## Ho2ScTaO7 (holmium scandium tantalum oxide) in Imma
G₀W₀@r2SCAN results
remark: 4f levels left out
minimum direct gap from r²SCAN-based G₀W₀: 4.98 eV
energy of the minimum direct gap above Eg in r²SCAN-based G₀W₀: 0.02 eV